Computed values

| Crystal | Symmetry | Case | Method | Strain energy [meV/atom] | Average in-plane stress (σxx + σyy)/2 (tensile > 0) [GPa] |
|---|---|---|---|---|---|
| SnSi3 | P-3m1 | -1% biaxial strain in the (10-10) plane | PBEsol | 2.184 | -1.562 |
| LaLuO₃ (lanthanum lutetium oxide) | P3m1 | +0.75% biaxial strain in the (0001) plane | PW91 | 1.216 | 1.886 |